Simulation summary

KCO2H [Cmcm], +2% biaxial strain in the (100) plane
functional: optPBE-vdW
directionally averaged hole effective mass (harmonic mean): 2.719 m0
elastic strain energy: 0.732 meV/atom
average in-plane stress (σ_xx + σ_yy)/2 (tensile > 0): 0.642 GPa

Hf1 Se3 Te1 V1 [Pm]
functional: HSE06
density of states within about 0.4 eV of the Fermi energy: 0.261 states/eV per atom
spin polarization near E_F: 43.04 %
largest local magnetic moment (spin contribution): 1.799 Bohr magnetons